Compound & Symmetry & Method & Result \\
\hline
La2Ti2O5Se2 & C2/m & r2SCAN shifted to the HSE06 gap & refractive index at 589 nm nearly normal to the bc plane 2.55; refractive index at 589 nm for light polarized along b 2.65; 589 nm refractive index for polarization 10° off the c-axis 2.86 \\
AgNbO(SeO$_{3}$)$_{2}$ & No. 63 & r2SCAN+rVV10 shifted to the HSE06 gap & n (E ∥ a, λ = 589 nm) 2.05; refractive index at 589 nm for light polarized along b 2.25; refractive index at 589 nm for light polarized along c 2.30 \\
Na$_{2}$SnF$_{4}$ (sodium tin fluoride) & No. 15 & r2SCAN shifted to the HSE06 gap & refractive index at 589 nm for light polarized along b 1.59; 589 nm refractive index for polarization 4° off the c-axis 1.61; refractive index at 589 nm nearly normal to the bc plane 1.62 \\
C14H34B18CoOS4 & P1 & r2SCAN+rVV10 shifted to the HSE06 gap & real part of the refractive index at 589 nm with the electric field 44° off the b axis 1.77; refractive index at 589 nm for light polarized at 32° to a 1.96; 589 nm refractive index for polarization 17° off the c-axis 2.29 \\